TiPd4Al3 in R-3m, neutral aluminum-on-titanium antisite (Al_{Ti}), supercell size: 32 atoms
functional: r2SCAN+SOC
DOS within ~0.4 eV of EF: 0.461 states/eV per atom

WAl5 in P6322, molybdenum on the tungsten site (Mo_{W}), on 1 of 6 sublattice sites
functional: DFT-r2SCAN
DOS within ~0.4 eV of EF: 0.183 states/eV per atom